DFT results

Cl→Al substitution (Cl in place of Al) at the Σ3 (111)[1-10] symmetric tilt GB in CsCl-structure IrAl, one solute atom per 0.62 nm² by r2SCAN meta-GGA (remark: not checked against measurements) => min E$_{seg}$ vs. substitutional solute in bulk IrAl (E$_{seg}$ < 0: segregation favored) -1.91 eV
substitutional Cu on an Ir site at the metastable IrAl(110)/O-terminated α-quartz SiO$_{2}$(0001) coincidence interface, one solute atom per 1.27 nm², matched at 10:6 surface cells, rotated by 0°, SiO2 strained by 1.4% and -0.6% by r2SCAN meta-GGA (remark: not checked against measurements; an idealized interface, with no sites tried inside the SiO2; the partner has distorted; the clean interface may be only metastable; the host has moments that may be an artifact) => min E$_{seg}$ vs. substitutional solute in bulk IrAl (E$_{seg}$ < 0: segregation favored) -2.21 eV